Computed values

| Formula | Symmetry | Case | Functional | Result |
|---|---|---|---|---|
| ditantalum pentoxide | Pbam | (021) face, O termination above TaO | r2SCAN | energy of occupied surface states above the valence band maximum 0.34 eV; mean of the two principal surface stresses (tension positive) 0.5 N/m |
| fluorite-type cobaltous fluoride | - | (331) face, a half-occupied layer of F termination above a half-occupied layer of Co, a half-occupied layer of F and F | r²SCAN+U | energy of occupied surface states above the valence band maximum 0.13 eV; bulk CBM minus lowest unoccupied surface-state energy 0.41 eV; mean of the two principal surface stresses (tension positive) 2.2 N/m |
| V<sub>3</sub>SrO<sub>7</sub> | Pnma | (100) face, 2 O termination above O | r²SCAN+U | energy of occupied surface states above the valence band maximum 0.34 eV; mean of the two principal surface stresses (tension positive) 0.1 N/m |
| Ca3As4 | Fdd2 | (130) surface, ending in 2 As over 3 Ca | r²SCAN+rVV10 | energy of occupied surface states above the valence band maximum 0.31 eV; mean of the two principal surface stresses (tension positive) 0.8 N/m |